{"formula": "K2Sc2PaS6", "sg": "C2/m", "xc": "r²SCAN+rVV10", "S 3p PDOS per atom integrated over occupied states": 4.8, "VBM-referenced center of mass of the occupied S 3p partial DOS [eV]": -3.73}
{"formula": "VMnAlB2", "sg": "Amm2", "xc": "r²SCAN", "abs(CQ) for Mn [MHz]": 3.36, "highest ν_NQR(Mn) [MHz]": 0.991, "Al-site Vzz [×10²¹ V/m²]": -0.98, "EFG asymmetry (Al)": 0.05, "abs(CQ) for Al [MHz]": 3.49, "highest ν_NQR(Al) [MHz]": 1.05}
{"formula": "hexagonal LaSn3", "sg": "P63/mmc, no. 194", "xc": "r²SCAN", "Sn 5p PDOS per atom integrated over occupied states": 2.4, "occupied Sn 5p band centre relative to EF [eV]": -2.88}
{"formula": "KOsONBr5", "sg": "P-1", "xc": "r²SCAN+rVV10", "magnetic moment per atom [Bohr magnetons per atom]": 0.00}
{"formula": "DL-alanine (C3H7NO2)", "xc": "r²SCAN+rVV10", "mean atoms-in-molecules (AIM) basin volume for C [Å³]": 7.0, "mean atoms-in-molecules (AIM) basin volume for H [Å³]": 4.6, "mean atoms-in-molecules (AIM) basin volume for O [Å³]": 17.0, "mean atoms-in-molecules (AIM) basin volume for N [Å³]": 12.8}
{"formula": "Cs4SrPu3O12", "sg": "Im-3m", "xc": "r²SCAN", "magnetic moment per atom [Bohr magnetons per atom]": 0.30}
{"formula": "monoclinic C8H14O4", "sg": "P21/c, no. 14", "xc": "r²SCAN+rVV10", "mean net atomic charge of C from Bader analysis [e]": 0.44, "mean net atomic charge of H from Bader analysis [e]": 0.11, "mean net atomic charge of O from Bader analysis [e]": -1.25}
{"formula": "monoclinic PtP2Br8", "sg": "C2/m, no. 12", "xc": "r²SCAN+rVV10", "formation energy per atom [eV atom⁻¹]": -0.42}
{"formula": "Pd8SbAs2", "sg": "C2/m", "xc": "r²SCAN", "Sb-site Vzz [×10²¹ V/m²]": 13.2, "EFG asymmetry (Sb)": 0.12, "abs(CQ) for Sb [MHz]": 173, "highest ν_NQR(Sb) [MHz]": 51.9, "As-site Vzz [×10²¹ V/m²]": -4.28, "EFG asymmetry (As)": 0.38}
{"formula": "monoclinic TlAgZrSe3", "sg": "P21/m, no. 11", "xc": "r²SCAN+rVV10", "average volume per atom [Å³/atom]": 25.2}
{"formula": "Ba2AgIn4Sn3", "sg": "P-4m2", "xc": "r²SCAN", "mean atoms-in-molecules (AIM) basin volume for Ba [Å³]": 30.5, "mean atoms-in-molecules (AIM) basin volume for Ag [Å³]": 27.9, "mean atoms-in-molecules (AIM) basin volume for In [Å³]": 28.4, "mean atoms-in-molecules (AIM) basin volume for Sn [Å³]": 33.8}
{"formula": "Ti4MnIr3", "sg": "I4/mmm", "xc": "r²SCAN", "Ti-site Vzz [×10²¹ V/m²]": -0.49, "EFG asymmetry (Ti)": 0.98, "abs(CQ) for Ti [MHz]": 2.90, "highest ν_NQR(Ti) [MHz]": 0.557, "Mn-site Vzz [×10²¹ V/m²]": 1.07, "EFG asymmetry (Mn)": 0.00}
{"formula": "Pt3B2", "sg": "R-3c", "xc": "r²SCAN", "shear modulus [GPa]": 82.9, "tensile modulus [GPa]": 225, "Poisson's ratio (μ)": 0.35, "volumetric mass density [g/cm3]": 16.4, "modulus of hydrostatic compression [GPa]": 250, "universal anisotropy factor AU": 0.95}
{"formula": "monoclinic CsK2AlF6", "sg": "P21/c, no. 14", "xc": "r²SCAN shifted to the HSE06 gap", "direct absorption onset at α = 1 μm⁻¹ [eV]": 8.79, "computed absorption onset energy minus bandgap [eV]": 0.45, "direct absorption onset at α = 10 μm⁻¹ [eV]": 9.68, "direct absorption coefficient at 589 nm [per μm]": 0.00, "photovoltaic efficiency limit of a 0.5 μm film from direct optical transitions [%]": 0.0}
{"formula": "orthorhombic Ca2RhCuIn", "sg": "Imm2, no. 44", "xc": "r²SCAN", "L* value": 79, "a* value": 0.00, "b* (CIELAB color)": 4, "chroma (C*ab)": 4}
{"formula": "cubic CrMnCoSi", "sg": "F-43m, no. 216", "xc": "r²SCAN", "plasma energy ħω_p [eV]": 1.74, "rms Fermi velocity ⟨v_F²⟩^(1/2) [×10⁵ m/s]": 2.03, "ρ0λ product [×10⁻¹⁶ Ω m²]": 35.9, "transport spin polarisation [%]": 100}